| Compound | Symmetry | Case | Functional | Result |
|---|---|---|---|---|
| wurtzite aluminum nitride(11-20) surface | #186 | 7.8 Å thin film | vdW-DF-C09 | surface energy per unit area 2.81 J/m^2 |
| NaBiSe2 | R3m | neutral Se interstitial, 32-atom cell | LDA | total magnetization of the cell 2 μ_B; max. atomic spin moment m<sub>s</sub> 0.858 μ_B |